DFT results

When the Ta5Nb2(105) surface (I4/mmm, no. 139) is calculated with DFT (r2SCAN), the E_surf is 2.60 J m-2.
We ran r2SCAN+U+rVV10 on the spinel zinc gallium oxide(100) surface (Fd-3m, no. 227) and found that its E_surf is 1.60 J m-2.
When the Zr2Sb2H(001) surface (C2/m, no. 12) is calculated with r2SCAN+rVV10, the E_surf is 1.17 J m-2.
We ran DFT (r2SCAN) on the BiPtS(210) surface (P2_13, no. 198) and found that its E_surf is 0.48 J m-2.
When the (212) surface of Ti4Nb3Mo2 (P-1) is calculated with DFT (PBEsol), the E_surf is 2.28 J m-2.
We ran DFT (r2SCAN) on the Sr2Pd6Ge(100) surface (C2/m, no. 12) and found that its E_surf is 1.04 J m-2.
When the alpha-trizinc divanadate(110) surface is calculated with DFT (r2SCAN), the E_surf is 0.78 J m-2.
When the Sc5CuIn3(0001) surface (P6_3/mcm, no. 193) is calculated with r2SCAN+rVV10, the E_surf is 1.45 J m-2.
We ran DFT (r2SCAN) on the Sc4Co3Ru(111) surface (P4/mmm, no. 123) and found that its E_surf is 2.06 J m-2.
When the (301) surface of BaSr2SiO5 (I4/mcm) is calculated with DFT (r2SCAN) (remark: may be polar), the E_surf is 1.14 J m-2.
When the Hf3Ni4As4(121) surface (Immm, no. 71) (without spin polarization) is calculated with DFT (r2SCAN), the E_surf is 0.88 J m-2.
We ran DFT (r2SCAN) on the (10-1) surface of PbBiVO5 (P-1) and found that its E_surf is 0.37 J m-2.